Calculated properties

[PBEsol on r2SCAN+rVV10 geometries] 180° domain wall on (010) in ferroelectric orthorhombic Pca2_1 HfO₂ with H substituted for O at the wall, same tetragonal distortion in both domains, no polar-layer offset, q = +1, defect at nonpolar parent coordinates (0.25, 0.75, 0.25), 3-coordinate O site, 53 Å² of DW per defect (remark: not checked against measurements; uncorrected for its images' field, which can attract the wall): defect binding energy at the domain wall, where positive values favor binding = 0.041 eV, abs(E_domain 1 − E_domain 2) of the defect = 0.006 eV
[optB88-vdW//rev-vdW-DF2] the reaction Si2H6* + F* → SiH3SiH2* + HF* on Si-terminated C54-TiSi2(111) (remark: not checked against measurements): ΔE_rxn (species adsorbed separately) = 0.90 eV
[ωB97X-D3(BJ)] gas-phase reaction between RuF₅ and SiCl₃ yielding RuF₄ and SiCl₃F by abstraction: Ru–F bond distance (reacting bond, first reactant) = 1.83 Å, Mayer bond order of the reacting Ru-F bond in the first reactant = 0.89, q_Hirshfeld(Ru) in the first reactant = 1.02 e
[transition-state theory on r2SCAN+rVV10] amorphous HfO₂ film surface with an areal OH density of 6.7/nm², tetrakis(dimethylamido)hafnium adsorbed on a full inhibitor layer of iodoethane (bound by EtI → C2H5* + I*; 1.7 per nm²), 1.19 nm² surface unit cell, gas-phase pressure of 10 Pa (remark: not checked against measurements; crowded by its periodic images; one patch of a glass that a learned potential made; with estimated vibrations): log10(θ) at adsorption-desorption equilibrium for the intact molecule, 250 °C, reactions ignored = -13.6
[RPBE] Σ21 (4-21)[11-2] symmetric tilt grain boundary in rock-salt TiN (remark: not checked against measurements): W_sep = 2.11 J/m^2
[LC-ωPBE-D3(BJ)/SMD//B3LYP-D4 with no outer waters] the aqueous equilibrium [SnF3(OH)3]²⁻ + HF ⇌ [SnF4(OH)2]²⁻ + H2O (remark: not checked against measurements, and ωB97M-V/SMD's mean absolute error on binding constants is 8.1 log units): log K value for the reaction at 25 °C = 9.8
[LDA on r2SCAN+rVV10 geometries] unsupported 6-cation-layer (100) slab cleaved from ferroelectric o-HfO₂ (Pca21), polar c axis, 1×2 surface cell (51 Å²), unpassivated, 2 Gd_Hf + 1 V_O per cell, Gd in the subsurface (second) cation layer (remark: not checked against measurements): dopant formation energy with bixbyite Gd₂O₃ as source and monoclinic HfO₂ as sink = 0.338 eV per Gd, vacuum-level offset of the doped film minus that of the undoped film (dopant-side face relative to the opposite face) = -0.50 eV
[CCSD(T)//ωB97X-D3(BJ)] gas-phase dissociative electron attachment e⁻ + BCl2(NHMe) → BCl2⁻ + NHMe (remark: not checked against measurements): thermochemical threshold at 0 K = 4.18 eV